Computed values

Calculations on TcTiO4 (I41md) (elements: metals) with r²SCAN+U yield a minimum site-exchange energy of two unlike atoms of -0.01 eV.
With DFT (r2SCAN), we obtain for Zr2O2Te (I4/mmm) a mean atomic volume of 15.8 Å3/atom.
Calculations on a (13-1)-oriented surface of PdCd5Cs4S8 (C2) with r²SCAN+rVV10 yield a specific surface energy of 0.45 J/m2.
Calculations on WRb4S5 (P21) with hybrid DFT (HSE06) yield a calculated electronic band gap of 1.42 eV.
Calculations on a (310)-oriented surface of Pd3Ni2 (I4/mmm) with DFT (r2SCAN) yield a work function Φ of 4.62 eV.
Calculations on MnNa4O4 (P-1) with r²SCAN+U yield a D_calc of 2.93 g cm⁻³ and an E_compound − E_competing phases of 27 meV/atom.
With DFT (r2SCAN), we obtain for VZrNd2O6 (P21/c) a D_calc of 6.70 g cm⁻³ and an E_compound − E_competing phases of 27 meV/atom.
With DFT (r2SCAN), we obtain for PdSi3 (P63/mmc) a magnetic moment per atom of 0.00 μB/atom.
With DFT (r2SCAN), we obtain for Zr2InSiN5 (Pbcn) a ΔE_f of -1.21 eV per atom.
Calculations on BiLaO2 (Cmcm) with r²SCAN+rVV10 yield a mean atomic volume of 20.7 Å3/atom.
With r²SCAN+rVV10, we obtain for In3ScS6 (P-31m) a mean atomic volume of 21.8 Å3/atom.
Calculations on a (11-2)-oriented surface of C6H2O2N4Se9S2 (C2) with r²SCAN+rVV10 yield a specific surface energy of 0.15 J/m2.
With DFT (r2SCAN), we obtain for Sc2Ca2O5 (Pnma) a D_calc of 3.40 g cm⁻³, an E_compound − E_competing phases of 83 meV/atom and an atomisation energy per atom of 6.44 eV per atom.
As measured, CaCl2 (Pnnm) has a formation enthalpy of -795.8 kJ/mol. Calculations on orthorhombic calcium dichloride (Pnnm) with DFT (r2SCAN) yield a ΔE_f of -2.74 eV per atom.
Calculations on Zr2Hf6C (R-3m) with DFT (r2SCAN) yield a D_calc of 11.31 g cm⁻³, an E_compound − E_competing phases of 31 meV/atom, an atomisation energy per atom of 6.59 eV per atom and a D(E_F) of 0.62 per eV per atom.
Calculations on tin monocarbide (SnC) (P-3m1) with r²SCAN+rVV10 yield a ΔE_f of 0.05 eV per atom.